{"formula": "hydrogen interstitial (H_i) in amorphous Ga-Zn oxide with Ga:Zn = 1:1", "xc": "HSE06", "remark": "a learned potential made the glass; not checked against measurements; in r2SCAN it would probably ionise first at some sites; a larger cell would probably lower r2SCAN's barrier at some sites", "standard deviation over sites of the lowest single-hop barrier (charge -1, from H on metal to a hydroxyl) [eV]": 0.35}
{"formula": "interstitial O in amorphous InGaZnO4 (cooled at 3 K/ps)", "xc": "r2SCAN", "remark": "a learned potential made the glass; not checked against measurements; it may sooner change its charge at most sites; a lower hop is often missed", "standard deviation over sites of the lowest single-hop barrier (charge 0, the O-O bond passes to another pair of O) [eV]": 0.25}